Simulation summary

fluorinated monoclinic HfO2(-111), with 18.3 F per nm², surface Hf atom (bonded to 3 O and 4 F, and to O of the adsorbate; 2.1 Å below the adsorbate-free surface's top heavy atom) beside intact adsorbed H2O2, coverage 0.76 per nm² by r²SCAN ΔSCF on r²SCAN+rVV10 geometries (remark: its lab check passed, but had no case like this; the surface is metastable, as it has a lower form; a bond of the surface opens; less sure for a transition metal in a compound) → Hf 4f7/2 core-level shift with respect to the substrate line 0.98 eV, Hf 4f7/2 core-level shift excluding final-state screening, relative to the same line of the substrate 0.73 eV, final-state relaxation term in BE(Hf 4f7/2) − BE(substrate Hf 4f7/2) 0.25 eV